formula & symmetry & theory & result \\
\hline
Sc$_{15}$Os$_{5}$C$_{19}$ & Cm & r2SCAN+rVV10 & volume 11.8 A^3/atom \\
Ca$_{2}$PtInGaAs$_{3}$(0001) & P-3m1 & r2SCAN+rVV10 & surface energy γ 1.00 J m-2 \\
Ta$_{2}$N(221) & P4$_{2}$/mnm & r²SCAN & electron work function 3.67 eV \\
CaCdZnSb$_{2}$ & P3m1 & r²SCAN & magnetic moment 0.00 Bohr magnetons per atom \\